DFT results

Crystal & System & Functional & Remark & Result \\
\hline
HCOO* → HCO* + O* on Rh(100) & - & RPBE//rev-vdW-DF2 & - & E$_{a}$ from the adsorbed reactant 1.16 eV \\
surface reaction MoO$_{2}$Br$_{2}$_ads → MoOBr$_{2}$_ads + O_ads on Mo(321) with 7.2 × 10¹⁴ cm⁻² of preadsorbed CH$_{3}$ & 1.11 nm² cell & RPBE//rev-vdW-DF2 & the layer rearranges into a higher form than its reference, and a lower one may exist; the barrier may be too high, as the path starts above the reactants' lowest state; the search may have missed a lower arrangement of the layer & E$_{a}$ from the adsorbed reactant 1.10 eV \\
the reaction CH3CH(CH3)OH* → CH3CH(CH2)OH* + H* on Ru(0001) precovered with 3.1 Me-amd per nm² & 1.59 nm² cell, Me-amd: N,N'-dimethylacetamidinate & optB88-vdW//rev-vdW-DF2 & the same calculation in rev-vdW-DF2 missed its lab check on clean surfaces' barriers; the barrier may be too high, as the path starts above the reactants' lowest state & E$_{a}$ from the adsorbed reactant 1.35 eV; E$_{TS}$ − E(gas-phase reactant) 0.81 eV \\
reaction Ir(cod)(Cp)* → Ir(cyclo[CCH2CH2CHCHCH2CH2CH])(Cp)* + H* on Ir(211) precovered with 1.6 (Cp) per nm² & 1.82 nm² cell, cod: 1,5-cyclooctadiene & r²SCAN+rVV10//rev-vdW-DF2 & the same calculation in rev-vdW-DF2 missed its lab check on clean surfaces' barriers; an adsorbate's ring lies on the surface, and has nearly left its metal; the barrier may be far too high, as the path may not begin at the reactant's lowest pose & E$_{a}$ from the adsorbed reactant 0.75 eV \\